First-principles data

Formula; Space group; Case; Method; Result
TiTaNbCo9; P4mm; +1.6% biaxial strain in the (100) plane, other dimensions held; MACE-MPA-0 (machine-learned potential); "E(ε) − E(0) 8.809 meV per atom; average in-plane stress (tensile positive) 7.106 GPa"
RuOsAs4; P2/m, monoclinic; -0.75% uniaxial strain along [001]; PET-MAD-S 1.6 (machine-learned potential); "E(ε) − E(0) 0.992 meV per atom; uniaxial stress (+ tensile, − compressive) -2.521 GPa"
vaterite calcium carbonate (Ama2 model); -; +2% biaxial strain in the (001) plane, other dimensions held; DFT-PBE; "E(ε) − E(0) 3.937 meV per atom; average in-plane stress (tensile positive) 2.804 GPa"
HfMoN2; P-3m1; -0.8% biaxial strain in the (10-10) plane; DFT-r2SCAN; "E(ε) − E(0) 2.905 meV per atom; average in-plane stress (tensile positive) -5.401 GPa"